According to ωB97M-V/SMD//B3LYP-D4, INT2 for Ta–O cleavage by HF in the Ta₂O₅ cluster model TaO(OH)₂-OTaO(OH)₂ in aqueous solution (4 further explicit waters, etchant at 1 mol/L, a path on which the metal first binds the new group; at this point: with the bond whole and a new group other than water on the metal) has a Ta-O Wiberg bond order (bond to the leaving group) of 0.41, an intrinsic atomic orbital charge on the central Ta of 2.04 e, an intrinsic atomic orbital charge on the leaving O of -0.81 e and a Ta-F Wiberg bond order (new bond) of 0.59.